Relaxed structures from a DFT study of the etch step *Ta + *OH + HCl(g) + H2O(g) → *Ta-Cl + H2O(g) + H2O(g) (HCl turning OH into H2O, with H2O as the proton's relay) on amorphous Ta2O5 with 4.7 OH per nm²

They can include metastable forms, forms that only their symmetry keeps from distorting, and reference structures, such as a clean host or a free molecule. Many lattices were held, and may come from another functional. Learned potentials proposed many of the starting structures, and made any amorphous part.

A slab (1 Cl, 15 H, 67 O and 24 Ta atoms), relaxed in r2SCAN+rVV10 with the first 49 atoms held:
107
Lattice="11.1278 0 0 -0.443 11.4116 0 0 0 27.5" pbc="T T F"
H 3.724 9.519 6
H 2.882 7.387 6.176
O 2.842 9.295 6.318
O 2.924 6.495 6.567
H 0.595 9.244 6.573
H 1.854 0.684 7.546
O 0.745 9.534 7.479
H 6.773 5.905 7.679
O 9.882 7.999 7.74
O 7.698 6.181 7.752
O 4.599 10.291 7.785
O 2.536 0.328 8.125
O 4.84 5.154 8.054
Ta 2.679 9.712 8.248
Ta 3.183 6.081 8.387
O 7.596 0.341 8.471
O 9.711 10.951 8.577
H 5.228 4.593 8.747
O 1.61 5.16 8.701
O 10.525 2.332 8.774
O 10.202 5.142 8.752
Ta 9.133 6.652 8.841
O 3.209 7.957 8.753
Ta 5.841 0.005 9.033
O 1.934 2.64 8.963
Ta 10.502 9.309 9.037
O 4.866 1.625 9.154
Ta 9.224 1.087 9.33
Ta 0.371 3.85 9.551
O 7.918 2.576 9.663
O 1.227 9.525 9.707
Ta 3.028 1.444 9.814
O 8.508 8.423 9.819
O 3.427 10.754 9.916
O -0.254 7.551 10.129
O 3.652 5.793 10.381
O 8.093 5.995 10.474
O 5.946 4.169 10.618
O 5.814 10.594 10.649
Ta 7.89 4.029 10.814
O 9.86 3.814 10.904
O 9.649 0.663 11.041
O 5.704 8.032 10.97
O 10.435 9.963 11.014
O 1.763 1.004 11.234
O 3.557 2.826 11.165
O 1.224 3.877 11.188
Ta 7.494 7.897 11.373
O 2.809 8.551 11.393
Ta 0.812 8.467 11.545
Ta 4.322 4.605 11.554
Ta 4.377 9.516 11.577
Ta 0.212 0.005 12.238
O 1.336 6.81 12.491
O 7.674 9.395 12.49
O 3.804 11.194 12.498
O -0.049 2.034 12.571
O 8.005 3.534 12.598
Ta 1.952 2.711 12.718
O 10.281 8.069 12.746
O 1.023 10.008 12.695
O 5.393 5.499 12.874
Ta 10.025 3.6 12.991
O 2.924 4.621 12.969
O 9.976 5.432 13.005
O 7.725 6.826 13.018
O 4.82 8.928 13.293
O 3.564 2.288 13.676
O 9.697 11.012 13.666
O 1.627 0.872 13.763
O 0.797 3.926 13.853
Ta 1.72 5.849 14.036
Ta 3.492 0.354 14.067
Ta 9.644 7.038 14.125
O 7.334 0.221 14.165
Ta 8.12 10.185 14.201
Ta 6.522 5.879 14.321
O 2.975 7.113 14.708
O 9.397 3.128 14.771
O 2.962 10.027 14.913
O 0.146 6.573 14.951
O 8.701 8.506 14.995
Ta 4.149 8.554 15.122
O 8.358 5.661 15.173
O 6.335 4.218 15.256
O 5.621 7.088 15.305
O 4.902 0.776 15.361
O 6.072 9.632 15.43
O 2.305 4.873 15.85
Ta 8.071 3.765 15.934
Ta 6.626 0.396 15.992
H 1.889 4.039 16.088
O 8.178 10.959 16.148
H 6.403 9.138 16.195
O 7.36 2.083 16.48
H 2.61 5.414 16.744
H 8.534 10.469 16.897
O 4.15 8.702 17.021
H 3.188 8.8 17.428
O 8.669 4.319 17.627
H 3.802 6.541 17.748
O 5.713 11.063 17.664
H 5.164 10.267 17.796
O 2.951 6.095 17.867
Cl 1.442 8.634 17.919
H 2.313 6.874 17.972
H 8.68 3.869 18.475

A slab (1 Cl, 15 H, 67 O and 24 Ta atoms), relaxed in r2SCAN+rVV10 with the first 49 atoms held:
107
Lattice="11.1278 0 0 -0.443 11.4116 0 0 0 27.5" pbc="T T F"
H 3.724 9.519 6
H 2.882 7.387 6.176
O 2.842 9.295 6.318
O 2.924 6.495 6.567
H 0.595 9.244 6.573
H 1.854 0.684 7.546
O 0.745 9.534 7.479
H 6.773 5.905 7.679
O 9.882 7.999 7.74
O 7.698 6.181 7.752
O 4.599 10.291 7.785
O 2.536 0.328 8.125
O 4.84 5.154 8.054
Ta 2.679 9.712 8.248
Ta 3.183 6.081 8.387
O 7.596 0.341 8.471
O 9.711 10.951 8.577
H 5.228 4.593 8.747
O 1.61 5.16 8.701
O 10.525 2.332 8.774
O 10.202 5.142 8.752
Ta 9.133 6.652 8.841
O 3.209 7.957 8.753
Ta 5.841 0.005 9.033
O 1.934 2.64 8.963
Ta 10.502 9.309 9.037
O 4.866 1.625 9.154
Ta 9.224 1.087 9.33
Ta 0.371 3.85 9.551
O 7.918 2.576 9.663
O 1.227 9.525 9.707
Ta 3.028 1.444 9.814
O 8.508 8.423 9.819
O 3.427 10.754 9.916
O -0.254 7.551 10.129
O 3.652 5.793 10.381
O 8.093 5.995 10.474
O 5.946 4.169 10.618
O 5.814 10.594 10.649
Ta 7.89 4.029 10.814
O 9.86 3.814 10.904
O 9.649 0.663 11.041
O 5.704 8.032 10.97
O 10.435 9.963 11.014
O 1.763 1.004 11.234
O 3.557 2.826 11.165
O 1.224 3.877 11.188
Ta 7.494 7.897 11.373
O 2.809 8.551 11.393
Ta 4.329 4.605 11.546
Ta 0.818 8.467 11.533
Ta 4.374 9.511 11.626
Ta -0.212 11.408 12.234
O 1.31 6.767 12.416
O 7.658 9.408 12.48
O 3.845 11.251 12.51
O -0.052 2.026 12.593
O 8.003 3.526 12.594
Ta 1.931 2.725 12.709
O 10.29 8.078 12.742
O 1.034 9.996 12.698
O 2.913 4.633 12.91
O 5.399 5.478 12.892
Ta 10.025 3.611 12.994
O 9.941 5.445 13.005
O 7.724 6.85 13.026
O 4.686 8.923 13.362
O 1.696 0.881 13.733
O 9.738 10.994 13.666
O 3.535 2.415 13.781
O 0.792 3.952 13.813
Ta 1.759 5.88 13.976
O 7.459 0.333 14.136
Ta 3.579 0.462 14.079
Ta 9.671 7.051 14.128
Ta 8.13 10.204 14.179
Ta 6.512 5.929 14.325
O 3.034 7.146 14.508
O 9.406 3.201 14.787
O 0.189 6.558 14.934
O 8.729 8.528 14.991
O 3.095 10.202 15.039
O 8.359 5.732 15.19
O 5.018 0.933 15.325
H 3.134 3.877 15.261
O 6.346 4.292 15.315
O 5.587 7.138 15.291
Ta 4.068 8.597 15.266
O 6.118 9.727 15.321
O 2.687 4.676 15.593
Ta 6.728 0.494 15.955
Ta 8.106 3.858 15.965
H 6.431 9.204 16.075
O 8.244 10.992 16.123
H 3.255 5.074 16.333
O 7.441 2.165 16.516
Cl 2.088 8.173 16.947
H 8.501 10.446 16.874
O 4.76 8.798 17.143
H 4.77 6.231 17.243
O 3.976 5.763 17.539
O 5.855 11.15 17.627
O 8.705 4.436 17.657
H 3.321 6.483 17.662
H 4.008 8.684 17.745
H 5.447 10.252 17.682
H 8.671 3.972 18.498

A slab (1 Cl, 15 H, 67 O and 24 Ta atoms), relaxed in r2SCAN+rVV10 with the first 49 atoms held:
107
Lattice="11.1278 0 0 -0.443 11.4116 0 0 0 27.5" pbc="T T F"
H 3.724 9.519 6
H 2.882 7.387 6.176
O 2.842 9.295 6.318
O 2.924 6.495 6.567
H 0.595 9.244 6.573
H 1.854 0.684 7.546
O 0.745 9.534 7.479
H 6.773 5.905 7.679
O 9.882 7.999 7.74
O 7.698 6.181 7.752
O 4.599 10.291 7.785
O 2.536 0.328 8.125
O 4.84 5.154 8.054
Ta 2.679 9.712 8.248
Ta 3.183 6.081 8.387
O 7.596 0.341 8.471
O 9.711 10.951 8.577
H 5.228 4.593 8.747
O 1.61 5.16 8.701
O 10.525 2.332 8.774
O 10.202 5.142 8.752
Ta 9.133 6.652 8.841
O 3.209 7.957 8.753
Ta 5.841 0.005 9.033
O 1.934 2.64 8.963
Ta 10.502 9.309 9.037
O 4.866 1.625 9.154
Ta 9.224 1.087 9.33
Ta 0.371 3.85 9.551
O 7.918 2.576 9.663
O 1.227 9.525 9.707
Ta 3.028 1.444 9.814
O 8.508 8.423 9.819
O 3.427 10.754 9.916
O -0.254 7.551 10.129
O 3.652 5.793 10.381
O 8.093 5.995 10.474
O 5.946 4.169 10.618
O 5.814 10.594 10.649
Ta 7.89 4.029 10.814
O 9.86 3.814 10.904
O 9.649 0.663 11.041
O 5.704 8.032 10.97
O 10.435 9.963 11.014
O 1.763 1.004 11.234
O 3.557 2.826 11.165
O 1.224 3.877 11.188
Ta 7.494 7.897 11.373
O 2.809 8.551 11.393
Ta 4.323 4.606 11.549
Ta 0.81 8.431 11.549
Ta 4.379 9.515 11.613
Ta -0.209 11.408 12.218
O 1.217 6.769 12.415
O 7.704 9.407 12.477
O 3.766 11.2 12.512
O -0.048 2.032 12.558
O 8.01 3.518 12.593
Ta 1.949 2.719 12.718
O 10.198 8.121 12.732
O 0.997 9.991 12.725
O 5.371 5.511 12.879
Ta 10.044 3.596 12.982
O 2.923 4.597 12.956
O 9.958 5.444 12.982
O 7.7 6.824 12.999
O 4.841 8.997 13.348
O 3.569 2.28 13.673
O 9.691 11.115 13.694
O 1.616 0.878 13.77
O 0.791 3.932 13.837
Ta 1.766 5.847 14.028
Ta 3.464 0.369 14.082
Ta 9.661 7.009 14.082
O 3.083 7.164 14.229
Ta 8.183 10.171 14.168
O 6.696 11.312 14.241
Ta 6.491 5.933 14.314
O 9.416 3.193 14.761
O 0.154 6.657 14.919
O 8.64 8.483 15.006
O 2.89 10.058 15.003
O 8.334 5.706 15.17
Ta 4.024 8.549 15.151
O 6.299 4.301 15.293
O 5.679 7.227 15.281
O 4.809 0.793 15.458
O 2.338 5.281 15.828
Ta 8.044 3.782 15.906
Ta 6.516 0.36 16.078
O 5.419 9.717 16.136
O 7.363 2.045 16.241
O 7.996 10.79 16.173
H 1.842 4.64 16.344
H 7.87 8.135 16.475
H 6.035 9.195 16.687
H 3.032 6.892 16.793
O 3.408 7.793 16.784
H 8.388 10.406 16.963
H 6.702 7.356 17.112
O 7.362 8.035 17.328
O 8.607 4.222 17.617
O 6.34 0.171 17.969
H 8.891 5.015 18.119
H 8.403 7.414 18.323
H 5.491 10.881 18.483
Cl 9.349 6.83 19.093

A slab (1 Cl, 15 H, 67 O and 24 Ta atoms), relaxed in r2SCAN+rVV10 with the first 49 atoms held:
107
Lattice="11.1278 0 0 -0.443 11.4116 0 0 0 27.5" pbc="T T F"
H 3.724 9.519 6
H 2.882 7.387 6.176
O 2.842 9.295 6.318
O 2.924 6.495 6.567
H 0.595 9.244 6.573
H 1.854 0.684 7.546
O 0.745 9.534 7.479
H 6.773 5.905 7.679
O 9.882 7.999 7.74
O 7.698 6.181 7.752
O 4.599 10.291 7.785
O 2.536 0.328 8.125
O 4.84 5.154 8.054
Ta 2.679 9.712 8.248
Ta 3.183 6.081 8.387
O 7.596 0.341 8.471
O 9.711 10.951 8.577
H 5.228 4.593 8.747
O 1.61 5.16 8.701
O 10.525 2.332 8.774
O 10.202 5.142 8.752
Ta 9.133 6.652 8.841
O 3.209 7.957 8.753
Ta 5.841 0.005 9.033
O 1.934 2.64 8.963
Ta 10.502 9.309 9.037
O 4.866 1.625 9.154
Ta 9.224 1.087 9.33
Ta 0.371 3.85 9.551
O 7.918 2.576 9.663
O 1.227 9.525 9.707
Ta 3.028 1.444 9.814
O 8.508 8.423 9.819
O 3.427 10.754 9.916
O -0.254 7.551 10.129
O 3.652 5.793 10.381
O 8.093 5.995 10.474
O 5.946 4.169 10.618
O 5.814 10.594 10.649
Ta 7.89 4.029 10.814
O 9.86 3.814 10.904
O 9.649 0.663 11.041
O 5.704 8.032 10.97
O 10.435 9.963 11.014
O 1.763 1.004 11.234
O 3.557 2.826 11.165
O 1.224 3.877 11.188
Ta 7.494 7.897 11.373
O 2.809 8.551 11.393
Ta 0.813 8.433 11.546
Ta 4.331 4.615 11.557
Ta 4.379 9.512 11.615
Ta 0.224 0.003 12.214
O 1.227 6.762 12.41
O -0.053 2.038 12.54
O 7.715 9.412 12.458
O 3.735 11.191 12.5
O 8.006 3.508 12.592
Ta 1.946 2.714 12.71
O 10.222 8.111 12.725
O 1.007 10.002 12.717
O 5.369 5.543 12.888
Ta 10.037 3.596 12.983
O 2.929 4.579 12.961
O 9.953 5.44 12.983
O 7.702 6.83 13.004
O 4.82 9.005 13.355
O 3.545 2.239 13.672
O 9.692 11.113 13.696
O 1.566 0.874 13.771
O 0.789 3.928 13.838
Ta 1.751 5.831 14.017
Ta 3.396 0.322 14.062
Ta 9.66 7.017 14.082
O 3.094 7.136 14.214
Ta 8.196 10.147 14.165
O 6.632 11.244 14.192
Ta 6.476 5.988 14.338
O 9.412 3.17 14.756
O 0.156 6.651 14.916
O 8.656 8.486 14.961
O 2.863 10.032 15.015
O 8.328 5.684 15.16
Ta 3.994 8.514 15.16
O 6.246 4.349 15.293
O 5.693 7.315 15.288
O 4.746 0.762 15.444
Ta 8.001 3.788 15.85
O 2.334 5.28 15.827
Ta 6.474 0.34 15.965
O 7.295 2.036 16.11
O 7.944 10.777 16.134
O 5.361 9.734 16.224
H 1.822 4.645 16.337
H 6.061 9.153 16.552
H 2.971 6.843 16.748
O 3.334 7.753 16.767
H 8.484 10.597 16.922
O 8.484 4.075 17.631
O 6.408 0.32 17.961
H 8.391 3.343 18.287
H 5.583 10.973 18.412
H 7.373 1.299 18.756
Cl 9.675 11.069 18.804
H 9.296 0.687 19.005
O 8.113 1.854 19.165
H 7.882 1.98 20.092

A slab (1 Cl, 15 H, 67 O and 24 Ta atoms), relaxed in r2SCAN+rVV10 with the first 49 atoms held:
107
Lattice="11.1278 0 0 -0.443 11.4116 0 0 0 27.5" pbc="T T F"
H 3.724 9.519 6
H 2.882 7.387 6.176
O 2.842 9.295 6.318
O 2.924 6.495 6.567
H 0.595 9.244 6.573
H 1.854 0.684 7.546
O 0.745 9.534 7.479
H 6.773 5.905 7.679
O 9.882 7.999 7.74
O 7.698 6.181 7.752
O 4.599 10.291 7.785
O 2.536 0.328 8.125
O 4.84 5.154 8.054
Ta 2.679 9.712 8.248
Ta 3.183 6.081 8.387
O 7.596 0.341 8.471
O 9.711 10.951 8.577
H 5.228 4.593 8.747
O 1.61 5.16 8.701
O 10.525 2.332 8.774
O 10.202 5.142 8.752
Ta 9.133 6.652 8.841
O 3.209 7.957 8.753
Ta 5.841 0.005 9.033
O 1.934 2.64 8.963
Ta 10.502 9.309 9.037
O 4.866 1.625 9.154
Ta 9.224 1.087 9.33
Ta 0.371 3.85 9.551
O 7.918 2.576 9.663
O 1.227 9.525 9.707
Ta 3.028 1.444 9.814
O 8.508 8.423 9.819
O 3.427 10.754 9.916
O -0.254 7.551 10.129
O 3.652 5.793 10.381
O 8.093 5.995 10.474
O 5.946 4.169 10.618
O 5.814 10.594 10.649
Ta 7.89 4.029 10.814
O 9.86 3.814 10.904
O 9.649 0.663 11.041
O 5.704 8.032 10.97
O 10.435 9.963 11.014
O 1.763 1.004 11.234
O 3.557 2.826 11.165
O 1.224 3.877 11.188
Ta 7.494 7.897 11.373
O 2.809 8.551 11.393
Ta 0.813 8.422 11.546
Ta 4.325 4.614 11.552
Ta 4.38 9.514 11.618
Ta -0.206 11.396 12.225
O 1.221 6.744 12.388
O 7.69 9.401 12.486
O 3.78 11.203 12.525
O -0.03 2.019 12.558
O 8.016 3.513 12.587
Ta 1.965 2.705 12.716
O 10.214 8.095 12.722
O 0.996 9.978 12.728
O 5.364 5.56 12.858
Ta 10.063 3.593 12.951
O 2.923 4.592 12.951
O 9.963 5.431 13.012
O 7.708 6.822 13.002
O 4.83 8.988 13.351
O 3.58 2.287 13.695
O 9.697 11.107 13.699
O 1.641 0.869 13.773
O 0.795 3.913 13.841
Ta 1.752 5.844 14.015
Ta 3.491 0.373 14.102
Ta 9.655 7.027 14.097
O 3.041 7.18 14.225
Ta 8.184 10.169 14.186
Ta 6.487 5.954 14.302
O 6.704 11.349 14.263
O 9.389 3.119 14.718
O 0.161 6.665 14.929
O 8.652 8.484 14.966
O 2.903 10.063 15.015
O 6.283 4.222 15.143
O 8.32 5.659 15.16
Ta 4.017 8.534 15.16
O 5.639 7.206 15.274
O 4.823 0.782 15.506
Ta 7.994 3.73 15.791
O 2.381 5.238 15.795
Ta 6.533 0.305 16.106
O 5.443 9.678 16.13
H 2.115 4.395 16.17
O 8.002 10.731 16.189
O 7.367 2.043 16.317
H 5.982 9.136 16.744
H 3.053 6.853 16.777
O 3.353 7.782 16.777
H 8.17 10.092 16.909
O 9.418 6.803 17.55
O 8.568 4.364 17.554
H 9.108 5.842 17.637
H 8.615 7.545 17.892
O 6.424 0.1 17.995
H 10.256 6.936 18.011
H 8.459 3.809 18.334
Cl 7.475 8.582 18.387
H 6.193 10.761 18.56

A slab (1 Cl, 11 H, 65 O and 24 Ta atoms), relaxed in r2SCAN+rVV10 with the first 49 atoms held:
101
Lattice="11.1278 0 0 -0.443 11.4116 0 0 0 27.5" pbc="T T F"
H 3.724 9.519 6
H 2.882 7.387 6.176
O 2.842 9.295 6.318
O 2.924 6.495 6.567
H 0.595 9.244 6.573
H 1.854 0.684 7.546
O 0.745 9.534 7.479
H 6.773 5.905 7.679
O 9.882 7.999 7.74
O 7.698 6.181 7.752
O 4.599 10.291 7.785
O 2.536 0.328 8.125
O 4.84 5.154 8.054
Ta 2.679 9.712 8.248
Ta 3.183 6.081 8.387
O 7.596 0.341 8.471
O 9.711 10.951 8.577
H 5.228 4.593 8.747
O 1.61 5.16 8.701
O 10.525 2.332 8.774
O 10.202 5.142 8.752
Ta 9.133 6.652 8.841
O 3.209 7.957 8.753
Ta 5.841 0.005 9.033
O 1.934 2.64 8.963
Ta 10.502 9.309 9.037
O 4.866 1.625 9.154
Ta 9.224 1.087 9.33
Ta 0.371 3.85 9.551
O 7.918 2.576 9.663
O 1.227 9.525 9.707
Ta 3.028 1.444 9.814
O 8.508 8.423 9.819
O 3.427 10.754 9.916
O -0.254 7.551 10.129
O 3.652 5.793 10.381
O 8.093 5.995 10.474
O 5.946 4.169 10.618
O 5.814 10.594 10.649
Ta 7.89 4.029 10.814
O 9.86 3.814 10.904
O 9.649 0.663 11.041
O 5.704 8.032 10.97
O 10.435 9.963 11.014
O 1.763 1.004 11.234
O 3.557 2.826 11.165
O 1.224 3.877 11.188
Ta 7.494 7.897 11.373
O 2.809 8.551 11.393
Ta 0.813 8.445 11.541
Ta 4.329 4.612 11.557
Ta 4.38 9.517 11.616
Ta 0.236 0.004 12.216
O 1.246 6.747 12.412
O 7.717 9.415 12.461
O 3.776 11.21 12.512
O -0.045 2.03 12.558
O 8.005 3.506 12.586
Ta 1.953 2.719 12.716
O 10.242 8.098 12.732
O 1.006 9.994 12.712
O 5.375 5.522 12.891
Ta 10.038 3.597 12.975
O 2.92 4.605 12.956
O 9.942 5.442 12.991
O 7.698 6.838 13.009
O 4.817 8.99 13.346
O 3.581 2.297 13.67
O 9.718 11.113 13.699
O 1.634 0.883 13.762
O 0.778 3.938 13.808
Ta 1.723 5.842 14
Ta 3.487 0.393 14.084
Ta 9.65 7.022 14.096
Ta 8.202 10.17 14.158
O 6.725 11.337 14.235
Ta 6.481 5.964 14.341
O 3.021 7.166 14.31
O 9.4 3.179 14.752
O 0.158 6.641 14.924
O 8.658 8.497 14.968
O 2.899 10.088 15.011
O 8.336 5.704 15.164
Ta 3.999 8.554 15.166
O 6.296 4.31 15.293
O 5.65 7.259 15.281
O 4.844 0.805 15.459
Ta 8.044 3.803 15.89
Ta 6.549 0.369 16.067
O 5.454 9.722 16.1
Cl 2.447 4.94 16.157
O 8.019 10.774 16.168
O 7.396 2.056 16.26
H 6.092 9.123 16.509
O 3.414 7.921 16.858
H 8.408 10.314 16.918
H 3.093 7.012 16.992
O 8.578 4.289 17.628
O 6.37 0.158 17.966
H 8.876 3.735 18.353
H 5.447 10.866 18.41

A slab (1 Cl, 11 H, 65 O and 24 Ta atoms), relaxed in r2SCAN+rVV10 with the first 49 atoms held:
101
Lattice="11.1278 0 0 -0.443 11.4116 0 0 0 27.5" pbc="T T F"
H 3.724 9.519 6
H 2.882 7.387 6.176
O 2.842 9.295 6.318
O 2.924 6.495 6.567
H 0.595 9.244 6.573
H 1.854 0.684 7.546
O 0.745 9.534 7.479
H 6.773 5.905 7.679
O 9.882 7.999 7.74
O 7.698 6.181 7.752
O 4.599 10.291 7.785
O 2.536 0.328 8.125
O 4.84 5.154 8.054
Ta 2.679 9.712 8.248
Ta 3.183 6.081 8.387
O 7.596 0.341 8.471
O 9.711 10.951 8.577
H 5.228 4.593 8.747
O 1.61 5.16 8.701
O 10.525 2.332 8.774
O 10.202 5.142 8.752
Ta 9.133 6.652 8.841
O 3.209 7.957 8.753
Ta 5.841 0.005 9.033
O 1.934 2.64 8.963
Ta 10.502 9.309 9.037
O 4.866 1.625 9.154
Ta 9.224 1.087 9.33
Ta 0.371 3.85 9.551
O 7.918 2.576 9.663
O 1.227 9.525 9.707
Ta 3.028 1.444 9.814
O 8.508 8.423 9.819
O 3.427 10.754 9.916
O -0.254 7.551 10.129
O 3.652 5.793 10.381
O 8.093 5.995 10.474
O 5.946 4.169 10.618
O 5.814 10.594 10.649
Ta 7.89 4.029 10.814
O 9.86 3.814 10.904
O 9.649 0.663 11.041
O 5.704 8.032 10.97
O 10.435 9.963 11.014
O 1.763 1.004 11.234
O 3.557 2.826 11.165
O 1.224 3.877 11.188
Ta 7.494 7.897 11.373
O 2.809 8.551 11.393
Ta 0.81 8.428 11.546
Ta 4.326 4.61 11.555
Ta 4.378 9.515 11.613
Ta -0.207 11.405 12.219
O 1.215 6.759 12.403
O 7.702 9.412 12.466
O 3.766 11.205 12.511
O -0.043 2.03 12.561
O 8.015 3.504 12.587
Ta 1.953 2.714 12.719
O 10.2 8.106 12.715
O 0.996 9.985 12.727
O 5.377 5.502 12.899
Ta 10.045 3.6 12.965
O 2.92 4.592 12.954
O 9.952 5.439 12.997
O 7.694 6.827 13.006
O 4.829 8.998 13.344
O 3.571 2.281 13.683
O 9.7 11.115 13.697
O 1.623 0.874 13.769
O 0.786 3.927 13.84
Ta 1.75 5.843 14.02
Ta 3.472 0.368 14.084
Ta 9.653 7.03 14.091
O 3.081 7.15 14.209
Ta 8.191 10.163 14.163
O 6.698 11.311 14.249
Ta 6.493 5.957 14.332
O 9.388 3.182 14.754
O 0.155 6.674 14.915
O 8.65 8.494 14.975
O 2.896 10.062 15.011
Ta 4.003 8.53 15.148
O 8.338 5.687 15.165
O 6.31 4.284 15.282
O 5.671 7.252 15.278
O 4.821 0.786 15.469
O 2.324 5.283 15.824
Ta 8.04 3.786 15.887
Ta 6.528 0.353 16.077
O 5.423 9.696 16.131
O 7.373 2.051 16.246
O 7.996 10.765 16.176
H 1.821 4.645 16.34
H 6.089 9.102 16.502
H 2.984 6.877 16.771
O 3.345 7.786 16.765
H 8.405 10.332 16.931
O 6.344 0.161 17.972
Cl 8.742 4.324 17.998
H 5.464 10.867 18.454

A slab (1 Cl, 11 H, 65 O and 24 Ta atoms), relaxed in r2SCAN+rVV10 with the first 49 atoms held:
101
Lattice="11.1278 0 0 -0.443 11.4116 0 0 0 27.5" pbc="T T F"
H 3.724 9.519 6
H 2.882 7.387 6.176
O 2.842 9.295 6.318
O 2.924 6.495 6.567
H 0.595 9.244 6.573
H 1.854 0.684 7.546
O 0.745 9.534 7.479
H 6.773 5.905 7.679
O 9.882 7.999 7.74
O 7.698 6.181 7.752
O 4.599 10.291 7.785
O 2.536 0.328 8.125
O 4.84 5.154 8.054
Ta 2.679 9.712 8.248
Ta 3.183 6.081 8.387
O 7.596 0.341 8.471
O 9.711 10.951 8.577
H 5.228 4.593 8.747
O 1.61 5.16 8.701
O 10.525 2.332 8.774
O 10.202 5.142 8.752
Ta 9.133 6.652 8.841
O 3.209 7.957 8.753
Ta 5.841 0.005 9.033
O 1.934 2.64 8.963
Ta 10.502 9.309 9.037
O 4.866 1.625 9.154
Ta 9.224 1.087 9.33
Ta 0.371 3.85 9.551
O 7.918 2.576 9.663
O 1.227 9.525 9.707
Ta 3.028 1.444 9.814
O 8.508 8.423 9.819
O 3.427 10.754 9.916
O -0.254 7.551 10.129
O 3.652 5.793 10.381
O 8.093 5.995 10.474
O 5.946 4.169 10.618
O 5.814 10.594 10.649
Ta 7.89 4.029 10.814
O 9.86 3.814 10.904
O 9.649 0.663 11.041
O 5.704 8.032 10.97
O 10.435 9.963 11.014
O 1.763 1.004 11.234
O 3.557 2.826 11.165
O 1.224 3.877 11.188
Ta 7.494 7.897 11.373
O 2.809 8.551 11.393
Ta 0.814 8.445 11.541
Ta 4.329 4.613 11.556
Ta 4.38 9.517 11.617
Ta 0.235 0.005 12.216
O 1.245 6.746 12.411
O 7.717 9.414 12.462
O 3.773 11.208 12.512
O -0.047 2.031 12.557
O 8.003 3.504 12.586
Ta 1.952 2.719 12.715
O 10.244 8.098 12.735
O 1.006 9.995 12.712
O 5.372 5.534 12.884
Ta 10.035 3.596 12.98
O 2.921 4.604 12.955
O 9.939 5.441 12.993
O 7.699 6.839 13.01
O 4.818 8.992 13.347
O 3.578 2.293 13.67
O 9.716 11.112 13.699
O 1.628 0.882 13.762
O 0.778 3.939 13.807
Ta 1.722 5.84 13.999
Ta 3.48 0.389 14.082
Ta 9.65 7.021 14.097
Ta 8.2 10.169 14.16
O 6.719 11.332 14.235
Ta 6.478 5.968 14.336
O 3.018 7.169 14.306
O 9.402 3.183 14.756
O 0.158 6.636 14.926
O 8.657 8.496 14.969
O 2.894 10.086 15.011
O 8.329 5.703 15.168
Ta 3.996 8.552 15.165
O 6.286 4.303 15.268
O 5.646 7.258 15.283
O 4.835 0.801 15.459
Ta 8.027 3.801 15.883
Ta 6.54 0.364 16.064
Cl 2.468 4.937 16.147
O 5.449 9.722 16.105
O 8.014 10.776 16.168
O 7.378 2.059 16.255
H 6.084 9.124 16.52
O 3.412 7.919 16.858
H 8.411 10.327 16.919
H 3.092 7.009 16.991
O 8.533 4.278 17.634
O 6.369 0.164 17.966
H 8.506 3.738 18.429
H 5.448 10.875 18.416

A slab (1 Cl, 11 H, 65 O and 24 Ta atoms), relaxed in r2SCAN+rVV10 with the first 49 atoms held:
101
Lattice="11.1278 0 0 -0.443 11.4116 0 0 0 27.5" pbc="T T F"
H 3.724 9.519 6
H 2.882 7.387 6.176
O 2.842 9.295 6.318
O 2.924 6.495 6.567
H 0.595 9.244 6.573
H 1.854 0.684 7.546
O 0.745 9.534 7.479
H 6.773 5.905 7.679
O 9.882 7.999 7.74
O 7.698 6.181 7.752
O 4.599 10.291 7.785
O 2.536 0.328 8.125
O 4.84 5.154 8.054
Ta 2.679 9.712 8.248
Ta 3.183 6.081 8.387
O 7.596 0.341 8.471
O 9.711 10.951 8.577
H 5.228 4.593 8.747
O 1.61 5.16 8.701
O 10.525 2.332 8.774
O 10.202 5.142 8.752
Ta 9.133 6.652 8.841
O 3.209 7.957 8.753
Ta 5.841 0.005 9.033
O 1.934 2.64 8.963
Ta 10.502 9.309 9.037
O 4.866 1.625 9.154
Ta 9.224 1.087 9.33
Ta 0.371 3.85 9.551
O 7.918 2.576 9.663
O 1.227 9.525 9.707
Ta 3.028 1.444 9.814
O 8.508 8.423 9.819
O 3.427 10.754 9.916
O -0.254 7.551 10.129
O 3.652 5.793 10.381
O 8.093 5.995 10.474
O 5.946 4.169 10.618
O 5.814 10.594 10.649
Ta 7.89 4.029 10.814
O 9.86 3.814 10.904
O 9.649 0.663 11.041
O 5.704 8.032 10.97
O 10.435 9.963 11.014
O 1.763 1.004 11.234
O 3.557 2.826 11.165
O 1.224 3.877 11.188
Ta 7.494 7.897 11.373
O 2.809 8.551 11.393
Ta 0.809 8.426 11.549
Ta 4.328 4.614 11.555
Ta 4.376 9.519 11.61
Ta -0.212 11.408 12.215
O 1.226 6.758 12.409
O 7.7 9.409 12.476
O 3.752 11.206 12.503
O -0.048 2.031 12.551
O 8.008 3.508 12.591
Ta 1.95 2.716 12.712
O 10.214 8.104 12.723
O 1 9.992 12.719
O 5.372 5.538 12.879
Ta 10.04 3.591 12.98
O 2.925 4.59 12.954
O 9.96 5.434 12.981
O 7.707 6.828 13.001
O 4.838 9.026 13.353
O 3.556 2.269 13.68
O 9.694 11.103 13.696
O 1.597 0.873 13.768
O 0.791 3.925 13.841
Ta 1.751 5.831 14.025
Ta 3.435 0.351 14.074
Ta 9.66 7.007 14.084
O 3.065 7.166 14.226
Ta 8.204 10.136 14.177
O 6.657 11.272 14.242
Ta 6.482 5.973 14.327
O 9.406 3.169 14.754
O 0.155 6.642 14.921
O 8.676 8.483 14.975
O 2.871 10.052 14.988
Ta 4.008 8.53 15.14
O 8.332 5.677 15.155
O 6.258 4.32 15.274
O 5.675 7.288 15.255
O 4.79 0.787 15.461
O 2.364 5.27 15.813
Ta 8 3.775 15.854
Ta 6.497 0.322 16.01
O 7.315 2.032 16.14
O 5.341 9.752 16.222
O 7.997 10.764 16.155
H 1.917 4.583 16.316
H 3.048 6.89 16.808
O 3.392 7.803 16.785
H 8.333 10.281 16.915
H 5.602 9.331 17.051
O 8.505 4.164 17.626
Cl 6.491 0.194 18.392
H 8.381 3.605 18.399
